DFT results

transition-state theory on rev-vdW-DF2//r2SCAN+rVV10 predicts that RuO4 adsorbed on a full inhibitor layer of butyltrihydroxysilane (bound by Si(nBu)(OH)3 → SiC4H11O3* + H*; 2.8 per nm²), less one molecule per cell, on methyl-functionalized amorphous SiO2 (model of SiOCH) with 2.8 Si-CH3/nm² and 1.4 OH/nm² (cell footprint 1.45 nm², gas pressure set to 10 Pa) (remark: not checked against measurements; one patch of a glass that a learned potential made; the slab may have a lower form; with estimated vibrations) has a common logarithm of the fraction of sites occupied by the intact molecule at equilibrium at 250 °C, disregarding reactions of -6.2.

transition-state theory on ωB97M-V//r2SCAN+rVV10 gives bis(ethylcyclopentadienyl)ruthenium adsorbed on a full inhibitor layer of (dimethylamino)trimethylsilane (bound by SiMe3(NMe2) + H* → SiC3H9* + C2H7N; 2.7 per nm²) on a-Al2O3 (7.2 OH/nm²) (cell footprint 1.11 nm², gas pressure set to 10 Pa) (remark: not checked against measurements; one patch of a glass that a learned potential made; the slab has a lower form; with estimated vibrations) a common logarithm of the fraction of sites occupied by the intact molecule at equilibrium at 250 °C, disregarding reactions of -6.7.

transition-state theory on optB88-vdW//r2SCAN+rVV10 gives HfCl4 adsorbed on a full inhibitor layer of HCOOH (bound by HCOOH → CHO2* + ½ H2; 7.6 per nm²) on clean Ru(0001) (cell footprint 1.57 nm², gas pressure set to 10 Pa) (remark: not checked against measurements; with estimated vibrations) a common logarithm of the fraction of sites occupied by the intact molecule at equilibrium at 250 °C, disregarding reactions of -5.8.

transition-state theory on r2SCAN+rVV10 predicts that HfCl4 adsorbed on a full inhibitor layer of ethanol (bound by EtOH + OH* → C2H5O* + H2O; 5.6 per nm²), less one molecule per cell, on Cu2O(100) with bridging OH at an areal density of 5.6/nm², standing in for copper's native oxide (cell footprint 1.43 nm², gas pressure set to 10 Pa) (remark: not checked against measurements; with estimated vibrations) has a common logarithm of the fraction of sites occupied by the intact molecule at equilibrium at 250 °C, disregarding reactions of -3.6.

transition-state theory on optB88-vdW//r2SCAN+rVV10 predicts that MoCl5 adsorbed on a full inhibitor layer of trichloro(propyl)silane (bound by Si(nPr)Cl3 + H* → SiC3H7Cl2* + HCl; 2.6 per nm²) on amorphous Si3N4 with 4.3 NH2 and 4.3 NH per nm² (1.16 nm² cell, gas at 10 Pa) (remark: not checked against measurements; one patch of a glass that a learned potential made; the slab has a lower form; with estimated vibrations) has a common logarithm of the fraction of sites occupied by the intact molecule at equilibrium at 400 °C, disregarding reactions of -6.4.

transition-state theory on rev-vdW-DF2//r2SCAN+rVV10 gives bis(dimethylamino)dimethylsilane adsorbed on clean W(110) (cell footprint 1.13 nm², gas pressure set to 10 Pa) (remark: this method missed its lab check on desorption) a common logarithm of the fraction of sites occupied by the intact molecule at equilibrium at 250 °C, disregarding reactions of -1.9.

transition-state theory on rev-vdW-DF2//r2SCAN+rVV10 predicts that bis(ethylcyclopentadienyl)ruthenium adsorbed on a full inhibitor layer of pyridine (bound by pyridine → C5H4N* + ½ H2; 4.7 per nm²), less one molecule per cell, on clean Cu(111) (cell footprint 1.48 nm², gas pressure set to 10 Pa) (remark: not checked against measurements; with estimated vibrations) has a common logarithm of the fraction of sites occupied by the intact molecule at equilibrium at 250 °C, disregarding reactions of -7.5.

transition-state theory on ωB97M-V//r2SCAN+rVV10 predicts that (cyclopentadienyl)tris(dimethylamido)hafnium adsorbed on a full inhibitor layer of butylamine (bound by BuNH2 + OH* → C4H10N* + H2O; 4.2 per nm²), less one molecule per cell, on a-HfO2 (6.7 OH/nm²) (cell footprint 1.19 nm², gas pressure set to 10 Pa) (remark: not checked against measurements; one patch of a glass that a learned potential made; with estimated vibrations) has a common logarithm of the fraction of sites occupied by the intact molecule at equilibrium at 250 °C, disregarding reactions of -7.1.

transition-state theory on ωB97M-V//r2SCAN+rVV10 predicts that tricarbonyl(trimethylenemethane)ruthenium adsorbed on a full inhibitor layer of ethanol (bound by EtOH + OH* → C2H5O* + H2O; 4.1 per nm²) on a-TiO2 (4.1 OH/nm²) (cell footprint 1.46 nm², gas pressure set to 10 Pa) (remark: not checked against measurements; one patch of a glass that a learned potential made; with estimated vibrations) has a common logarithm of the fraction of sites occupied by the intact molecule at equilibrium at 250 °C, disregarding reactions of -7.3.

transition-state theory on rev-vdW-DF2//r2SCAN+rVV10 gives MoCl5 adsorbed on a full inhibitor layer of butanethiol (bound by BuSH → C4H9S* + ½ H2; 5.9 per nm²), less one molecule per cell, on clean Mo(110) (cell footprint 1.54 nm², gas pressure set to 10 Pa) (remark: not checked against measurements; it binds more strongly between the inhibitors; the adsorbed precursor is ionized, so this holds only at about one per cell; with estimated vibrations) a common logarithm of the fraction of sites occupied by the intact molecule at equilibrium at 400 °C, disregarding reactions of -1.1.

transition-state theory on r2SCAN+rVV10 predicts that tricarbonyl(trimethylenemethane)ruthenium adsorbed on a full inhibitor layer of pivalic acid (bound by tBuCOOH → C5H9O2* + ½ H2; 3.9 per nm²) on bare (100) face of TiN (cell footprint 1.78 nm², gas pressure set to 10 Pa) (remark: not checked against measurements; its electronic state is in doubt; the reference layer relaxed to a lower form; with estimated vibrations) has a common logarithm of the fraction of sites occupied by the intact molecule at equilibrium at 250 °C, disregarding reactions of -10.8.